Calculated properties

[HSE] monoclinic hafnium(IV) oxide [P2_1/c], calcium substitutional on hafnium: r_min(Ca–O), charge state q = +2 = 2.16 angstrom, Ca dopant offset from the lattice site at q = +2 = 0.14 angstrom, r_min(Ca–O), charge state q = +1 = 2.16 angstrom, Ca dopant offset from the lattice site at q = +1 = 0.23 angstrom, r_min(Ca–O), charge state q = 0 = 2.19 angstrom, Ca dopant offset from the lattice site at q = 0 = 0.18 angstrom